Compound	Symmetry	Case	Functional	Remark	Computed gap at face [eV]
Mo$_{2}$KO$_{2}$Cl$_{7}$	C2/c	(010) facet, outermost layer Cl (out of KCl$_{3}$), subsurface O$_{2}$Cl$_{2}$, 2 Mo, 2 Cl, KCl$_{2}$ (out of KCl$_{3}$) and KCl$_{3}$	r²SCAN+U+rVV10	-	2.55
chalcopyrite GaAgS$_{2}$	-	(110) facet, outermost layer S, subsurface AgGa	r2SCAN	-	1.57
Si$_{2}$NCl$_{5}$	P2$_{1}$/c	(001) facet, outermost layer Cl, subsurface Cl, Cl, Si and N	r²SCAN+rVV10	-	5.86
monoclinic WO2	P21/c	(100) surface, ending in O over W	r²SCAN+U	-	0.80
Ba$_{2}$NiF$_{6}$ (barium nickel fluoride)	I4/mmm	(101) facet, outermost layer half a layer of F, subsurface Ba	r²SCAN+U	-	4.00
GeSeS	P2$_{1}$/c	(100) facet, outermost layer SeS, subsurface Ge	r²SCAN+rVV10	-	1.96
Mn$_{2}$Na$_{3}$SbO$_{6}$	C2/m	(10-1) facet, outermost layer O, subsurface Na$_{3}$Mn$_{2}$SbO$_{4}$	r²SCAN+U	-	1.14
Bi$_{2}$TiO$_{5}$ (bismuth titanium oxide)	Cmc2$_{1}$	(310) facet, outermost layer O, subsurface O	r2SCAN	-	2.97
NiSb$_{2}$F$_{12}$	P-1	(11-1) facet, outermost layer 2 F, subsurface 4 F	r²SCAN+U+rVV10	-	4.68
Zn$_{2}$SiO$_{4}$	I-42m	(100) facet, outermost layer 2 O, subsurface Zn$_{2}$Si	r2SCAN	-	2.66
RuBa$_{2}$OF$_{6}$	Cc	(010) facet, outermost layer F, subsurface F and Ba	r2SCAN	-	0.18
AgPdGaO$_{4}$ (silver palladium gallium oxide)	Imma	(110) facet, outermost layer half a layer of Ag, subsurface 2 O	r2SCAN	-	0.27
MgAl$_{2}$O$_{4}$ (magnesium aluminum oxide)	Cmcm	(001) facet, outermost layer half a layer of O, subsurface Al	r2SCAN	-	4.86
BaDyCuTe$_{3}$ (barium dysprosium copper telluride)	Cmcm	(130) facet, outermost layer Cu, subsurface Ba	r²SCAN+rVV10	4f levels left out	0.71
wurtzite-derived Mg$_{2}$SbN$_{3}$	-	(010) facet, outermost layer Mg$_{2}$SbN$_{3}$, subsurface Mg$_{2}$SbN$_{3}$	r2SCAN	-	1.30
AlTaO$_{4}$ (aluminum tantalum oxide)	C2/m	(001) facet, outermost layer 2 O, subsurface Al	r2SCAN	-	4.28
Cd$_{5}$ZnO$_{6}$ (cadmium zinc oxide)	C2/m	(10-1) facet, outermost layer O, subsurface Cd$_{5}$ZnO$_{4}$	r2SCAN	-	0.20
Ba$_{3}$Y$_{2}$O$_{6}$ (barium yttrium oxide)	I4/mmm	(101) facet, outermost layer O, subsurface Y	r2SCAN	-	3.00
RbAuSe (rubidium gold selenide)	Cmcm	(010) facet, outermost layer Se, subsurface Rb	r²SCAN+rVV10	-	2.10
Al$_{4}$CdSb$_{4}$S	R3m	(11-20) facet, outermost layer Al4CdSb4S, subsurface Al4CdSb4S	r²SCAN+rVV10	-	0.99
Ge$_{2}$Sb$_{2}$Se$_{5}$	P-3m1	(0001) facet, outermost layer Se, subsurface Sb	r²SCAN+rVV10	-	0.31
α-Ca(BH4)2	Fddd	(111) surface, ending in half a plane of H over H	r2SCAN	-	5.38
modified spinel Mg$_{2}$SiO$_{4}$	-	(010) facet, outermost layer half a layer of Mg, subsurface O	r2SCAN	-	3.44
LiAuS (lithium gold sulfide)	Fddd	(010) facet, outermost layer S, subsurface half a layer of Li and 2 Au	r2SCAN	-	1.56